DFT results

DFT-r2SCAN predicts that Au at the Cd position (Au$_{Cd}$) in chalcopyrite CdGeP$_2$ (I$\bar{4}$2d) (1/8 substitution) has a substitution energy of 0.97 eV.
DFT-PBEsol gives the (100) facet of beta-tin-type InSb (I$\bar{4}$m2) (slab thickness = 11.6 Å) a mean distance to the nearest neighbour of 3.018 Å, a distance between the film's outermost nuclei of 9.521 Å and a shortest distance between two atoms of 3.016 Å.